Calculated properties

| Formula | Case | Functional | Remark | Arrhenius activation energy of molecular desorption (250 °C) [eV] | Log10 of the rate constant of molecular desorption in s⁻¹ (150 °C) | Log10 of the rate constant of molecular desorption in s⁻¹ (250 °C) | Log10 of the rate constant of molecular desorption in s⁻¹ (350 °C) | Log10 of the rate constant of molecular desorption in s⁻¹ (450 °C) |
|---|---|---|---|---|---|---|---|---|
| a-SiO2 (4.1 OH/nm²) | trimethylgallium adsorbed, 1.45 nm² cell | transition-state theory on ωB97M-V//r²SCAN+rVV10 | not checked against measurements; one patch of a glass that a learned potential made; the slab has a lower form | 0.68 | 9.8 | 11.4 | 12.4 | 13.1 |